Calculated properties

compound & case & method & remark & V_built-in (top-electrode minus bottom-electrode electron barrier, zero electric displacement) [V] \\
\hline
orthorhombic (Pca2_1) ZrO2(001) ferroelectric capacitor with Mo(110) electrodes at zero bias & 8 cation planes thick, bcc Mo strained to fit the film, abrupt single-domain model, polarization counted from cubic fluorite, with 1/2 N added for each outermost cation at its top interface & RPBE on r2SCAN+rVV10 geometries & not checked against measurements; such voltages were far off in lab checks, mostly with the wrong sign & -0.22 \\
TiN/o-Hf0.5Zr0.5O2/TiN stack in short circuit ((001)-oriented Pca2_1 film, Ti-terminated (111) electrodes) & 8 cation planes thick, ordered alloy, rock-salt TiN strained to fit the film, abrupt single-domain model, polarization counted from cubic fluorite, with Ta in place of all the outermost cations and 1/2 O added for each outermost cation at its top interface & PBEsol on r2SCAN+rVV10 geometries & not checked against measurements; such voltages were far off in lab checks, mostly with the wrong sign & 0.58 \\
ferroelectric orthorhombic (Pca2_1) Hf0.5Zr0.5O2(111) sandwiched between short-circuited Rh(111) electrodes & 6 cation planes thick, ordered alloy, fcc Rh strained to fit the film, abrupt single-domain model, polarization counted from cubic fluorite, with 1/2 F added for each outermost cation at its top interface & PBEsol on r2SCAN+rVV10 geometries & not checked against measurements; rough, as the potential in the film isn't linear; such voltages were far off in lab checks, mostly with the wrong sign & 0.06 \\
wurtzite Al0.67Sc0.33N(0001) thin-film capacitor with its top and bottom Pt(111) electrodes shorted together & 8 cation planes thick, ordered alloy with zigzag chains of the rarer cation, fcc Pt strained to fit the film, abrupt single-domain model, with W in place of the metal of the electrode's first plane at its top interface & LDA on r2SCAN+rVV10 geometries & not checked against measurements; an electrode reconstructed; such voltages were far off in lab checks, mostly with the wrong sign & -0.81 \\
wurtzite Al0.67Sc0.33N(0001) thin-film capacitor with its top and bottom W(110) electrodes shorted together & 8 cation planes thick, ordered alloy with zigzag chains of the rarer cation, bcc W strained to fit the film, abrupt single-domain model, with 1/3 N removed for each outermost cation at its top interface & PBEsol on r2SCAN+rVV10 geometries & not checked against measurements; such voltages were far off in lab checks, mostly with the wrong sign & -0.17 \\
shorted capacitor of polar (Pca21) Hf0.5Zr0.5O2 (001) on Ti-ended TiN(111) and under Pd(111) & 8 cation planes thick, ordered alloy, rock-salt TiN and fcc Pd strained to fit the film, abrupt single-domain model, polarization counted from cubic fluorite & r2SCAN+rVV10 & not checked against measurements; the top electrode is strained by up to 5.4%; such voltages were far off in lab checks, mostly with the wrong sign & 1.83 \\
wurtzite-type Al0.67Sc0.33N(0001) capacitor with Ti-terminated TiN(111) electrodes at zero bias & 8 cation planes thick, ordered alloy with zigzag chains of the rarer cation, rock-salt TiN strained to fit the film, abrupt single-domain model, with Mo in place of the metal of the electrode's first plane at its top interface & RPBE on r2SCAN+rVV10 geometries & not checked against measurements; the electrode is strained by up to 5.6%; an electrode reconstructed; such voltages were far off in lab checks, mostly with the wrong sign & 0.07 \\
RuAl(110)/Pca2_1-Hf0.5Zr0.5O2(001)/RuAl(110) heterostructure under short-circuit boundary conditions & 8 cation planes thick, ordered alloy, CsCl-type RuAl strained to fit the film, abrupt single-domain model, polarization counted from cubic fluorite, with 1/2 O removed and 1/2 N added for each outermost cation at its top interface & TASK on r2SCAN+rVV10 geometries & not checked against measurements; such voltages were far off in lab checks, mostly with the wrong sign & 0.02 \\
short-circuited CoSi2(001)/Hf0.5Zr0.5O2(001)/CoSi2(001) capacitor with a ferroelectric Pca2_1 film and Si-terminated electrodes & 8 cation planes thick, ordered alloy, fluorite-type CoSi2 strained to fit the film, abrupt single-domain model, polarization counted from cubic fluorite, with 1 O added for each outermost cation at its top interface & PBEsol on r2SCAN+rVV10 geometries & not checked against measurements; the electrode is strained by up to 5.1%; an electrode reconstructed; such voltages were far off in lab checks, mostly with the wrong sign & -0.16 \\
orthorhombic (Pca2_1) Hf0.5Zr0.5O2(001) ferroelectric capacitor with W(110) electrodes at zero bias & 8 cation planes thick, ordered alloy, bcc W strained to fit the film, abrupt single-domain model, polarization counted from cubic fluorite, with V in place of all the outermost cations and 1/2 O added for each outermost cation at its top interface & RPBE on r2SCAN+rVV10 geometries & not checked against measurements; sensitive to spin; such voltages were far off in lab checks, mostly with the wrong sign & 0.40 \\
FE PbZr0.5Ti0.5O3 (tetragonal, P4mm, (001) orientation) between the Co-terminated faces of two CoAl(001) electrodes shorted together & 16 cation planes thick, ending in (Zr,Ti)O2 below and PbO above, ordered alloy, CsCl-type CoAl strained to fit the film, abrupt single-domain model & PBEsol on r2SCAN+rVV10 geometries & not checked against measurements; sensitive to spin; a band edge is near the Fermi level in r2SCAN+rVV10, so carriers may spill into the film; such voltages were far off in lab checks, mostly with the wrong sign & 0.23 \\
a shorted capacitor of polar (Pca21) Hf0.5Zr0.5O2 (001) between Ta-ended TaN(111) electrodes & 8 cation planes thick, ordered alloy, rock-salt TaN strained to fit the film, abrupt single-domain model, polarization counted from cubic fluorite, with 1/2 O added and 1/2 H added for each outermost cation at its top interface & LDA on r2SCAN+rVV10 geometries & not checked against measurements; an electrode reconstructed; a band edge may be pinned at the Fermi level; such voltages were far off in lab checks, mostly with the wrong sign & -0.42 \\
wurtzite-type AlN(0001) capacitor with Ti-terminated TiN(111) electrodes at zero bias & 8 cation planes thick, rock-salt TiN strained to fit the film, abrupt single-domain model, with 1 N added for each outermost cation at its top interface & r2SCAN+rVV10 & not checked against measurements; an electrode reconstructed; such voltages were far off in lab checks, mostly with the wrong sign & 1.06 \\
orthorhombic (Pca2_1) HfO2(001) ferroelectric capacitor with Mo(110) electrodes at zero bias & 8 cation planes thick, bcc Mo strained to fit the film, abrupt single-domain model, polarization counted from cubic fluorite, with 1 O removed for each outermost cation at its top interface & PBEsol on r2SCAN+rVV10 geometries & not checked against measurements; such voltages were far off in lab checks, mostly with the wrong sign & -0.84 \\
orthorhombic (Pca2_1) HfO2(111) ferroelectric capacitor with Ru(0001) electrodes at zero bias & 6 cation planes thick, hcp Ru strained to fit the film, abrupt single-domain model, polarization counted from cubic fluorite, with 1/2 O added for each outermost cation at its top interface & PBEsol on r2SCAN+rVV10 geometries & not checked against measurements; such voltages were far off in lab checks, mostly with the wrong sign & 0.38 \\